Al2VO4 (space group P-4m2, tetragonal) by r2SCAN+U → atomic volume 9.6 A^3/atom
LaSc2TlN (space group P4/mmm) by r2SCAN meta-GGA → enthalpy of formation -0.97 eV/atom
Cs3Ti12Al2Sb6 (space group C2/m, monoclinic) by r2SCAN+rVV10 → maximum atomic magnetic moment μ_max 0.63 Bohr magnetons, net magnetization 0.00 T, magnitude of the spin polarization at the Fermi level 0.00 %, energy gain of the FM state over the most stable alternative spin configuration -5 meV per magnetic atom
GaNb3O9 (space group Pmc21, orthorhombic) by HSE06 hybrid DFT → computed smallest valence-to-conduction band separation at the same k-point 4.12 eV, computed band gap including spin-orbit coupling 4.09 eV, theoretical density 5.22 g/cc, ΔE vs. competing phases 102 meV/atom